Computed values

With r2SCAN meta-GGA, we obtain for BaTiN₂ [P2₁/c] a formation energy of -1.5 eV atom⁻¹.
With r2SCAN meta-GGA, we obtain for Zr₂RuAl₃ [P6₃/mmc] (spin-paired calculation) a formation energy of -0.7 eV atom⁻¹.
Calculations on AsTeS₂ [P1] with vdW-DF-cx yield a formation energy of 0.0 eV atom⁻¹.
Calculations on Rh2NiSn [Fm-3m] with r2SCAN meta-GGA yield a formation energy of -0.3 eV atom⁻¹.
Calculations on Ho₆HfTa₅N₁₂ [P6̄2m] with r2SCAN meta-GGA yield a formation energy of -1.7 eV atom⁻¹.
Calculations on V6OsSi [Pm-3] with r2SCAN meta-GGA yield a formation energy of -0.4 eV atom⁻¹.
With DFT-LDA, we obtain for CoNi₁₂Ge₃ [P4/mmm] a formation energy of -0.2 eV atom⁻¹.
With r2SCAN meta-GGA, we obtain for Ta₂Rh₃Pd₃ [Pmmm] a formation energy of -0.5 eV atom⁻¹.